Calculations on GeSi7 (space group Amm2) (at 1.5 GPa) with GFN1-xTB (tight binding) yield a lowest optical phonon at the zone centre (negative if imaginary) of 74.28 cm⁻¹.
Calculations on YScIr4 (space group F-43m) with PET-OMat-S (machine-learned potential) yield a lowest optical phonon at the zone centre (negative if imaginary) of 30.17 cm⁻¹.
Calculations on Sc3In2N5 (space group C2/m) with PET-OMat-S+D3(BJ) (machine-learned potential) yield a lowest optical phonon at the zone centre (negative if imaginary) of 115.9 cm⁻¹.
With MACE-MPA-0 (machine-learned potential), we obtain for Co3Au3Al2 (space group Fmmm) a lowest optical phonon at the zone centre (negative if imaginary) of -50.03 cm⁻¹.
Calculations on AuScSe2 (space group P3m1) with GGA-PBE (remark: doubtful: it relaxed to a cell whose proportions differ from the given one's by over 8%) yield a lowest optical phonon at the zone centre (negative if imaginary) of 59.09 cm⁻¹.
With PET-OMAD-S (machine-learned potential), we obtain for Hf2GeSiO8 (space group Pmmm) a lowest optical phonon at the zone centre (negative if imaginary) of -63.75 cm⁻¹.
With GGA-PBE, we obtain for zinc-blende AlP (space group F-43m) (-2% biaxial strain in the (110) plane) a lowest optical phonon at the zone centre (negative if imaginary) of 436.7 cm⁻¹.
With PET-MAD-S 1.6 (machine-learned potential), we obtain for ZrRuSi2 (space group Pmc2_1) a lowest optical phonon at the zone centre (negative if imaginary) of 78.33 cm⁻¹.
Calculations on RbVCl3 (space group P6_3/mmc) (+0.75% biaxial strain in the (0001) plane) with MACE-MPA-0 (machine-learned potential) yield a lowest optical phonon at the zone centre (negative if imaginary) of 20.43 cm⁻¹.
With GGA-PBE, we obtain for BiSbO4 (space group Cmmm) (remark: doubtful) a lowest optical phonon at the zone centre (negative if imaginary) of 73.66 cm⁻¹.
With DFT-LDA, we obtain for MgTi (space group R-3m) (on the lattice of MgHf) a lowest optical phonon at the zone centre (negative if imaginary) of 105.2 cm⁻¹.
Calculations on Ta2NbAsO10 (space group Pm) with PET-OMat-S (machine-learned potential) yield a lowest optical phonon at the zone centre (negative if imaginary) of -75.59 cm⁻¹.
Calculations on ZnSiN2 (space group P3m1) (+1.2% biaxial strain in the (0001) plane) with DFT-LDA yield a lowest optical phonon at the zone centre (negative if imaginary) of 164.5 cm⁻¹.
Calculations on Li2GeCrS6 (space group R3) with PET-OMat-S (machine-learned potential) yield a lowest optical phonon at the zone centre (negative if imaginary) of -83.56 cm⁻¹.
Calculations on half-Heusler TiPtGe (space group F-43m) (+1% biaxial strain in the (111) plane, other dimensions held) with GGA-PBE yield a lowest optical phonon at the zone centre (negative if imaginary) of 183.8 cm⁻¹.
Calculations on AlBNAs (space group P-6m2) with PET-MAD-S 1.6+D3(BJ) (machine-learned potential) yield a lowest optical phonon at the zone centre (negative if imaginary) of 36.21 cm⁻¹.
With MACE-MPA-0 (machine-learned potential), we obtain for Li2MgSi2O6 (space group R-3) a lowest optical phonon at the zone centre (negative if imaginary) of 85.91 cm⁻¹.
Calculations on AuNiSn2 (space group R3) with PET-OMat-S (machine-learned potential) yield a lowest optical phonon at the zone centre (negative if imaginary) of 49.83 cm⁻¹.
With DFT-LDA, we obtain for Zn2SSe (space group P-4m2) a lowest optical phonon at the zone centre (negative if imaginary) of 80.97 cm⁻¹.
Calculations on Ga2GeSiO7 (space group Cm) with SevenNet-0 (machine-learned potential) yield a lowest optical phonon at the zone centre (negative if imaginary) of 24.99 cm⁻¹.
With PET-OMAD-S (machine-learned potential), we obtain for wurtzite InP (space group P6_3mc) a lowest optical phonon at the zone centre (negative if imaginary) of 52.06 cm⁻¹.
With PET-OMAD-S (machine-learned potential), we obtain for Li2TaVSe6 (space group R3) a lowest optical phonon at the zone centre (negative if imaginary) of 45.74 cm⁻¹.
With PET-OMat-S (machine-learned potential), we obtain for SrMgSeTe (space group R3m) a lowest optical phonon at the zone centre (negative if imaginary) of 82.05 cm⁻¹.
Calculations on NbRu2Pt (space group Fm-3m) with DFT-LDA yield a lowest optical phonon at the zone centre (negative if imaginary) of 126.0 cm⁻¹.
With GGA-PBE, we obtain for Cd2HgTe3 (space group I-4m2) a lowest optical phonon at the zone centre (negative if imaginary) of 29.83 cm⁻¹.
Calculations on TaMoS2Se2 (space group P-6m2) with r²SCAN+D3(BJ) yield a lowest optical phonon at the zone centre (negative if imaginary) of 22.81 cm⁻¹.
Calculations on wurtzite ZnS (+2.25% uniaxial strain along [0001]) with r2SCAN meta-GGA yield a lowest optical phonon at the zone centre (negative if imaginary) of 73.71 cm⁻¹.
With PBE+D3(BJ), we obtain for HfSSe (space group P3m1) (+1.5% uniaxial strain along [1-100], other dimensions held) a lowest optical phonon at the zone centre (negative if imaginary) of 106.7 cm⁻¹.
Calculations on Li6PBi (space group P-6m2) with PBE+D3(BJ) yield a lowest optical phonon at the zone centre (negative if imaginary) of 78.35 cm⁻¹.
Calculations on MgYGaSnN4 (space group Pm) with r2SCAN meta-GGA yield a lowest optical phonon at the zone centre (negative if imaginary) of 102.4 cm⁻¹.
With MACE-MPA-0 (machine-learned potential), we obtain for Ti2GaAl (space group P4/mmm) a lowest optical phonon at the zone centre (negative if imaginary) of 142.7 cm⁻¹.
With PET-OMAD-S (machine-learned potential), we obtain for layered hexagonal AlN (space group P6_3/mmc) (at 10 GPa) a lowest optical phonon at the zone centre (negative if imaginary) of 339.1 cm⁻¹.